DFT results

[GGA-PBEsol] orthorhombic HfZr3O8 (space group Pmm2), Ti_Zr center (site 2 of 2), 1 in 6: substitution energy = 1.4 eV
[PBE+D3(BJ)] monoclinic Bi2Sb2S3Te3 (space group Cm), Ge_Bi center (next to 6 S), 1 in 6: substitution energy = 0.8 eV